DFT results

Crystal, Space group, Method, Calculated minimum direct energy gap [eV], expt.
TiO2-II, Pbcn, r2SCANh, 3.945, "TiO2 (anatase, I41/amd): smallest direct gap 3.5 eV"